Q: What does r2SCAN+U give for orthorhombic BaMnO$_2$Br (Cmcm, no. 63)?
A: The electron density-of-states effective mass is 6.3 m0, the CB effective density of states at room temperature is 4e+20 cm^-3, the CB1–CB2 separation within the CBM spin channel is 0.46 eV, the m$_h$* is 5.0 m0, the hole DOS effective mass is 7.8 m0 and the 300 K effective density of valence-band states N$_V$ is 5.5e+20 cm^-3.

Task: estimate the r2SCAN+rVV10 result for monoclinic C$_{13}$H$_{16}$N$_4$O$_5$ (Cc, no. 9).
Answer: electron density-of-states effective mass 18 m0, CB effective density of states at room temperature 1.9e+21 cm^-3, energy distance from the lowest conduction band to the next 0.00 eV, m$_h$* 12 m0, hole DOS effective mass 8.9 m0 and 300 K effective density of valence-band states N$_V$ 6.7e+20 cm^-3

Q: What does r2SCAN+rVV10 give for C9H19NO7 (P1)?
A: The electron density-of-states effective mass is 13 m0, the CB effective density of states at room temperature is 1.2e+21 cm^-3, the energy distance from the lowest conduction band to the next is 0.66 eV, the m$_h$* is 26 m0, the hole DOS effective mass is 15 m0 and the 300 K effective density of valence-band states N$_V$ is 1.5e+21 cm^-3.

Q: What does r2SCAN+rVV10 give for orthorhombic Ca$_3$Al$_2$Sb$_4$ (Pnnm, no. 58)?
A: The electron density-of-states effective mass is 0.53 m0, the CB effective density of states at room temperature is 9.7e+18 cm^-3, the energy distance from the lowest conduction band to the next is 0.05 eV, the m$_h$* is 0.23 m0, the hole DOS effective mass is 0.27 m0 and the 300 K effective density of valence-band states N$_V$ is 3.5e+18 cm^-3.

Task: estimate the r2SCAN+rVV10 result for rhombohedral Ra$_3$V$_2$S$_8$ (R-3m, no. 166).
Answer: electron density-of-states effective mass 4.9 m0, CB effective density of states at room temperature 2.7e+20 cm^-3, energy distance from the lowest conduction band to the next 0.17 eV, m$_h$* 1.1 m0, hole DOS effective mass 3.1 m0 and 300 K effective density of valence-band states N$_V$ 1.4e+20 cm^-3

Q: What does DFT (r2SCAN) give for trigonal Cs$_3$SrMg$_2$H$_9$ (P-3m1, no. 164)?
A: The electron density-of-states effective mass is 0.39 m0, the CB effective density of states at room temperature is 6e+18 cm^-3, the energy distance from the lowest conduction band to the next is 1.38 eV, the m$_h$* is 1.8 m0, the hole DOS effective mass is 7.2 m0 and the 300 K effective density of valence-band states N$_V$ is 4.8e+20 cm^-3.

Q: What does r2SCAN+rVV10 give for monoclinic Tl$_2$NbBr$_6$ (P2$_1$/c, no. 14)?
A: The electron density-of-states effective mass is 1.1 m0, the CB effective density of states at room temperature is 2.9e+19 cm^-3, the CB1–CB2 separation within the CBM spin channel is 0.00 eV, the exchange splitting between the conduction band minima of the two spin channels is 0.47 eV, the m$_h$* is 3.2 m0 and the hole DOS effective mass is 2.7 m0.

Task: estimate the r2SCAN+U result for cubic Rb$_2$SrNiF$_6$ (Fm-3m, no. 225).
Answer: electron density-of-states effective mass 43 m0, CB effective density of states at room temperature 7.2e+21 cm^-3, CB1–CB2 separation within the CBM spin channel 0.00 eV, m$_h$* 44 m0, hole DOS effective mass 39 m0 and 300 K effective density of valence-band states N$_V$ 6.1e+21 cm^-3